Computed values

Ni_ad on free-standing ML 2H-WS2 at 4% tensile biaxial strain by r²SCAN+rVV10 with spin–orbit coupling (remark: such values missed their lab check) → (+/0) donor level above the valence band -0.23 eV, (+/0) donor level below the conduction band 1.22 eV, ε(+1/0) − E_vac -5.91 eV
monoclinic HfO2 [P21/c, no. 14], W–La complex (W(Hf)–La(Hf)), charge +2, spin 1/2, about C1 symmetry, nucleus: La with 7 O at 2.30 to 2.42 Å, part of the defect, 4.38 Å from the atom with the most spin by DD-PBE0 on HSE06 geometries → ∫(ρ↑ − ρ↓) dV over the atom's Voronoi cell 0.022 electrons
Ta_1 on monolayer MoSe2 by r²SCAN+rVV10 → distance to the closest Se atom at the transition state for the easiest surface hop 2.48 Å, z_TS − z_top(clean) for the lowest-barrier hop 1.75 Å, Bader charge at the saddle point of the lowest-barrier hop 0.73 e, magnitude of the Hirshfeld atomic spin population N↑ − N↓ of the adatom at the easiest hop's saddle point 3.22 Bohr magnetons
N adsorbed on Al-terminated Al3Ti(110), 1.4 N atoms/nm², most stable site by RPBE on rescaled rev-vdW-DF2 geometries (remark: the same calculation in rev-vdW-DF2 missed its lab check on pure metals) → energy change on dissociating gaseous NH3 into one N adatom and 3/2 H2(g) (negative if energy is released) -0.11 eV
thermal atomic layer deposition of RhAl from RhH(PF3)4, followed by Al(CH3)2Cl and then H2, on the mixed Al/Rh-terminated RhAl(110) surface, doses: 10 Pa for 2 s then 100 Pa for 10 s then 100 Pa for 10 s, with 5 s purges by a mean-field microkinetic model on optB88-vdW//rev-vdW-DF2 (worse than guessing on published processes) (remark: this model missed its lab check; growth from the precursor alone may be false; no growth of RhAl, with solid AlP favoured; that may be false, as this functional puts deposition too far uphill) → net Al gain per ALD cycle at a substrate temperature of 100 °C 0.00 atoms/nm², net Rh gain per ALD cycle at a substrate temperature of 100 °C 0.00 atoms/nm²
gas-phase protolysis YCp3 + HI → YCp2I + CpH by r²SCAN-D4//ωB97X-D3(BJ) (remark: the same calculation in ωB97M-V missed its lab check on activation energies) → enthalpy barrier at 298 K with respect to the free reactants on the singlet potential energy surface -18.5 kJ/mol
orthorhombic Hf0.5Zr0.5O2 between W(001) electrodes with 6.0 more O per nm², W atom (bonded to 2 O at 2.07 to 2.20 Å and 6 W at 2.52 to 3.19 Å; 2.1 Å from the defect's centre; in the electrode's outer plane that the polarization points away from) at an O vacancy (1.4 Å outside the electrode's outer plane that the polarization points away from) in a stack by LAK ΔSCF on r²SCAN geometries (remark: atoms' shifts narrowly missed their lab check; one small model of the interface; the stack has a lower, rebuilt form; atoms move off their sites; the defect has rebonded away from its first site) → W 4f7/2 CEBE (zero at E_F, scale calibrated to one measured line) 31.39 eV, W 4f CLS vs. the average BE in the defect-free electrode interior 0.35 eV
CdTe, diffusion of Te-site P via Te vacancies, path: the lowest for long-range travel, charge +1 by DFT-PBEsol (remark: not checked against measurements) → lowest principal value of the elastic dipole difference, saddle point minus orientation-averaged ground state (positive = expansive) -10.5 eV, middle eigenvalue of ΔP = P_saddle − ⟨P_ground state⟩, with ⟨ ⟩ the average over orientations (positive for lattice expansion) -8.8 eV, maximum eigenvalue of the elastic dipole difference P_saddle − ⟨P_gs⟩, with ⟨ ⟩ the average over orientations (positive = expansive) -1.5 eV
AlN, N–Sc complex (N(i)–Sc(Al)), charge 0, spin 1/2, about Cs symmetry, nucleus: Al with 4 N at 1.81 to 1.87 Å, 1.81 Å from the atom with the most spin, mean of 2 alike by DFT-HSE06 (remark: the isotropic part lacks core polarization) → a_iso(²⁷Al) 40.6 MHz, b(²⁷Al) = (A_∥ − A_iso)/2 6.19 MHz
the aqueous cleavage of the Si-N bond of Si(OSiH3)2(NH2)-NHSiH3 (a cluster model of silicon oxynitride) by two HF, 3 further explicit waters, etchant at 1 mol/L, its parts already together, associative path by r²SCAN-D4/SMD//B3LYP-D4 (remark: this method missed its lab check; the change with temperature is unreliable; probably overstates the barrier, as another protonated group would leave first; rough, as its top isn't a saddle; ωB97M-V's Si-N barriers are far below those from measured etch rates) → log₁₀(k_TST/s⁻¹) per bond (80 °C, [preassociated etchant] = 1 M) 9.2
(101)-oriented α-cristobalite SiO2 with 4.9 single surface silanol groups per square nanometer, etch step (*NH)SiF2(CH3) + HF(g) + NH3(g) → *NH2 + NH3(g) + SiF3(CH3)(g) (HF breaking the last Si-N back bond, with NH3 as the proton's relay), 1.63 nm² cell by HSE06-D3(BJ)//r²SCAN+rVV10 with a CCSD(T) cluster correction (remark: r2SCAN+rVV10 missed its lab check on barriers; a lower path may exist) → TS energy relative to isolated reactants -0.92 eV, reverse barrier height (from an intermediate state) 0.28 eV
ZnO, Pt-on-Zn substitution (Pt(Zn)), net spin 0 μB at charge 0 and 1 μB at charge -1, in a metastable form at charge 0 by DD-r²SCAN → ΔQ (0/-1) 3.29 amu^½ Å, largest atomic displacement between the 0 and -1 charge states 0.24 Å
non-crystalline In–Ga–Zn oxide with [In]:[Ga]:[Zn] = 1:4:1, O atom (neighbours Ga at 1.97 Å (which has 6 O), In at 2.12 Å (6 O), Ga at 2.16 Å (5 O), In at 2.16 Å (6 O)), defect-free, quenched sample 3, 1 eV broadening, energy scale calibrated to ZnO's measured peak by r²SCAN with half a core hole (remark: such values missed their lab check; a learned potential made the glass) → rising-edge energy at 0.25 Mb in the O K-edge absorption spectrum 532.12 eV, normalized first moment of the O K-edge XAS spectrum over 528–548 eV 538.98 eV, photon energy of the 1st of 3 absorption maxima at the oxygen K edge 534.8 eV, O K-edge photoabsorption peak location (no. 2 of 3) 539.7 eV, position of the 3rd of 3 oxygen K-edge X-ray absorption peaks 542.0 eV
the reaction Ir(CH2CH)(acac)* → Ir(CH2CH)* + acac* on Ir(100), acac: acetylacetonate by RPBE//rev-vdW-DF2 → reaction barrier measured from the adsorbed reactant 0.72 eV
the reaction Hf(MeCp)2* → Hf(cyclo[C(CH2)CHCHCHCH])(MeCp)* + H* on Hf/N-terminated HfN(100) by r²SCAN+rVV10//rev-vdW-DF2 (remark: the same calculation in rev-vdW-DF2 missed its lab check; the barrier may be too low, as DFT didn't follow the whole path) → reaction barrier measured from the adsorbed reactant 0.57 eV
Ta4N5 [I4/m, no. 87], Cd at an interstitial site (Cd(i)) by RPBE on r²SCAN geometries (remark: not checked against measurements) → solution energy of Cd relative to bulk Cd 4.71 eV
p(2×2)-O on Ru(0001) at a quarter monolayer in hcp hollows, band of the symmetric C-H stretch of CH3 bonded to Ru (one mode per cell) at the reacting site after the step InMe3 → InMe2* + Me*, 1.0 nm² cell by rev-vdW-DF2 (remark: not checked against measurements; the product may have lower forms) → absolute IR intensity A per cell (E-field perpendicular to the surface) 14 km/mol
FeAl [Pm-3m, no. 221], in tension along [100], other stresses relaxed by DFT-r2SCAN (remark: a lower, probably false magnetic state was set aside; run without spin, though a magnetic state lies lower at the highest stress; past the first instability in r2SCAN) → transverse strain ε_⊥ orthogonal to [010] and the load under an applied tensile strain of 7.5% -2.3 %, transverse strain ε_⊥ orthogonal to [010] and the load under an applied tensile strain of 10% -3.0 %, transverse strain ε_⊥ orthogonal to [010] and the load under an applied tensile strain of 12.5% -3.6 %, transverse strain ε_⊥ orthogonal to [010] and the load under an applied tensile strain of 15% -4.2 %, transverse strain ε_⊥ orthogonal to [010] and the load under an applied tensile strain of 17.5% -4.8 %, transverse strain ε_⊥ orthogonal to [010] and the load under an applied tensile strain of 20% -5.7 %
β-Si3N4(0001) with Cl and NH coverages of 6.0 and 6.0 nm⁻², etch step (*N)2SiCl2 + HCl(g) → (*N)SiCl3 + *NH (HCl breaking the Si-N back bond; once the site has reacted with 1 HCl; the site also has a dative bond to *NH2), 1.50 nm² cell by r²SCAN+rVV10 (remark: not checked against measurements; includes the relief of any strain from the step before; other bonds change too) → product energy minus the sum of the isolated reactant energies -1.41 eV
clean GaAs(111)B-(2×2) surface, reaction Zn(CH3)2(g) → ZnCH3* + CH3* (dissociative adsorption) at two atoms of one trimer (bare As and bare As), 1.66 nm² cell by RPBE//r²SCAN+rVV10 (remark: r2SCAN+rVV10 missed its lab check on barriers) → energy barrier measured from the adsorbed state 1.12 eV, E_TS relative to separated reactants 1.61 eV, reverse barrier 1.48 eV, ΔE‡_overall, largest rise from any state to a subsequent one 1.61 eV
bare CoSi2(111), ending in a Si-Co-Si trilayer, surface Co atom (bonded to 7 Si, and to Br of the adsorbate; 0.5 Å below the adsorbate-free surface's top heavy atom; one of 2 alike) beside reacted SiBr4 (split into Br2Si (on Co and Si) and 2 × Br (on Co and Si)), coverage 0.91 per nm² by r²SCAN ΔSCF on r²SCAN+rVV10 geometries (remark: its lab check passed, but had no case like this; its calibration, in a metal, may not carry over; other products may be lower) → BE(Co 2p3/2) relative to the Fermi edge with single-line experimental calibration 778.29 eV
hydrogen-terminated silicon (110) with one Si-H bond per top-layer atom, etch step (*Si)(*SiH)2Si• + SF4(g) → (*Si)(*SiH)2SiF + SF3(g) (the dangling bond taking F from SF4), 1.25 nm² cell by HSE06-D3(BJ)//r²SCAN+rVV10 with a CCSD(T) cluster correction (remark: not checked against measurements; its electronic state is in doubt) → final-state energy relative to the separated reactants (products still adsorbed) -1.87 eV
RuAl [Pm-3m, no. 221], Os solute, rich limits set by the pure elements or spontaneous vacancies, ignoring other compounds by PBEsol on r²SCAN geometries (remark: the same calculation in r2SCAN missed its lab check; this route is in doubt) → activation energy for Al-vacancy-mediated diffusion at equilibrium under Ru-rich conditions, referenced to the most stable site 6.64 eV, Q (V_Al mechanism, equilibrium, Al-rich, from the most stable site) 10.41 eV
a-In-Ga-O (cation ratio In:Ga = 3:1), In atom (neighbours O at 2.06, 2.13, 2.16 and 2.19 Å; H at 1.87 Å; nearest metal Ga at 3.14 Å; 1.87 Å from the defect) at interstitial H (charge -1; as H on metal; nearest metals In at 1.9 Å, In at 2.0 Å, Ga at 2.7 Å, In at 3.2 Å and In at 3.2 Å) by LAK on r²SCAN geometries (remark: such values missed their lab check, which had only other elements; a learned potential made the glass; usually not the lowest form at this charge; includes a lasting rearrangement of the glass; the sign means little, as η is near 1) → ¹¹⁵In C_Q 314 MHz, EFG tensor asymmetry 0.98
N2 on CH2CHCH2-precovered Rh(111) (3.0 CH2CHCH2/nm²), 1.01 nm² cell by optB88-vdW//rev-vdW-DF2 (remark: the same calculation in rev-vdW-DF2 missed its lab check on clean surfaces) → ΔE_ads (negative for stable adsorption) -0.59 eV, change in adsorbate binding energy from the clean surface (positive = weakened, negative = strengthened) 0.04 eV
Ni3Si [Pm-3m], Rh migration by the vacancy mechanism, on Ni's site, paired with a vacancy of Ni, rich limits set by the pure elements or spontaneous vacancies, ignoring other compounds by PBEsol on r²SCAN geometries (remark: the same calculation in r2SCAN missed its lab check; an upper bound; diffusion in real samples may be far faster) → Ni-rich activation energy for diffusion via equilibrium vacancies 2.83 eV, Si-rich activation energy for diffusion via equilibrium vacancies 2.12 eV
P21/c Hf0.5Zr0.5O2 with 6.25% of the cations replaced by Ag, charge-balanced by O vacancies at 4.69% site concentration, stress-free, one quasi-random Hf15Zr15Ag2O61 cell by r²SCAN+rVV10 → ECN of Ag 3.5, average bond length of Ag 2.263 Å, ECN of Hf 6.5, average bond length of Hf 2.118 Å, ECN of Zr 6.4, average bond length of Zr 2.130 Å
a-Ga-Zn-O (cation ratio Ga:Zn = 5:1), Ga atom (bonded to 5 O; to 4 O without the defect; 2.29 Å from the defect) (the lower in shift of 2 such) at interstitial H (charge -1; as a hydroxyl; nearest metals Ga at 2.3 Å, Ga at 2.3 Å, Zn at 3.0 Å, Ga at 3.0 Å and Ga at 3.1 Å) by DFT-r2SCAN (remark: not checked against measurements; a learned potential made the glass; the structure isn't a minimum in HSE06; metals trap two of the electrons; without the cell's charged background, about 0.2 eV higher per unit of positive charge; with the core hole its sign may differ) → initial-state chemical shift of the Ga 1s binding energy from its mean in the defect-free film -0.45 eV, initial-state Ga 1s core-level shift (CLS) from the same atom's binding energy in the pristine structure -0.05 eV
bare Pd(111), surface Pd atom (bonded to 9 Pd, and to N of the adsorbate; 0.1 Å above the adsorbate-free surface's top heavy atom) beside intact adsorbed pyridine, coverage 0.95 per nm² by r²SCAN+rVV10 → smallest bond length d(Pd–Pd) 2.76 Å, longest Pd-Pd bond distance 2.84 Å, Pd–N bond length to the adsorbate 2.14 Å
gas-phase dissociative ionization e⁻ + SiF(NMe2)3 → SiF(NMe2)2 + NMe2⁺ (rearranged) + 2 e⁻ by PBE0-D3(BJ)//ωB97X-D3(BJ) (remark: not checked against measurements) → thermodynamic energy threshold E_thr at 0 K 10.00 eV
Ta2N [P-31m, no. 162], vacancy-mediated In diffusion, on Ta's site, paired with a vacancy of Ta by RPBE on r²SCAN geometries (remark: the same calculation in r2SCAN missed its lab check) → activation energy of diffusion at a fixed vacancy concentration 3.34 eV
HCOOH on the hydroxylated (111) surface of cubic bixbyite In2O3, 3.4 bridging OH nm⁻², coverage 0.56 per nm², intact by r²SCAN+rVV10 (remark: not checked against measurements; at best metastable, as a reacted form is lower in r2SCAN+rVV10) → binding energy to the surface (negative if bound) -1.24 eV